Simulation summary

When WTaS3Se (space group P3m1, no. 156) is calculated with r2SCAN (remark: doubtful: it includes the strain energy of another functional's geometry), the formation energy per atom is -0.9 eV/atom.
We ran PBE on SrCo4Zn2 intermetallic (space group I4/mcm, no. 140) and found that its formation energy per atom is 0.0 eV/atom.
When ZrSnSi2O8 (space group Immm, no. 71) is calculated with SevenNet-0 (machine-learned potential), the formation energy per atom is -2.4 eV/atom.
We ran PET-OMat-S (machine-learned potential) on In7PAs6 (space group R3, no. 146) and found that its formation energy per atom is -0.2 eV/atom.
We ran r2SCAN on Ga6N3P2As (space group P3m1) and found that its formation energy per atom is -0.3 eV/atom.
When LuCo4B (lutetium cobalt boride) (space group P6/mmm, no. 191) (ferromagnetic) is calculated with PBE (remark: doubtful: it includes the strain energy of another functional's geometry), the formation energy per atom is -0.3 eV/atom.
When Ge2VSbTe5 (space group P3m1, no. 156) is calculated with PBE+D2 (remark: doubtful: it includes the strain energy of another functional's geometry), the formation energy per atom is -0.1 eV/atom.
When Sc2GeSiO7 (space group Cm) is calculated with LDA (remark: doubtful: it includes the strain energy of another functional's geometry), the formation energy per atom is -3.2 eV/atom.